| compound | symmetry | functional | result |
|---|---|---|---|
| TiBiSbO6 | P312 | r2SCAN shifted to the HSE06 gap | refractive index at 589 nm (across c) 2.32; refractive index at 589 nm (along c) 2.29 |
| C11H14N2O7S | P21 | r2SCAN+rVV10 shifted to the HSE06 gap | refractive index at 589 nm (at 43° from c) 1.58; refractive index at 589 nm (along b) 1.71; refractive index at 589 nm (at 43° from a) 1.80 |